Calculated properties

Crystal & Method & Result \\
\hline
CH3CH(CH3)NCHCH/Ni2Al3(10-11) (Al-terminated) & rev-vdW-DF2 & nearest surface Al distance from adsorbate C 2.06 Å; nearest surface Al distance from adsorbate N 1.94 Å; longest carbon-carbon bond length in the adsorbate 1.53 Å; maximum C–N bond distance in the adsorbate 1.49 Å \\
Si(CH3)2(CHCH2) adsorbed on Al/Cu-terminated θ-CuAl2(101) & rev-vdW-DF2 & nearest surface Al distance from adsorbate C 2.01 Å; nearest surface Cu distance from adsorbate Si 2.55 Å; nearest surface Al distance from adsorbate Si 2.65 Å; intra-adsorbate C–C bond length 1.54 Å; maximum C–Si bond distance in the adsorbate 1.90 Å \\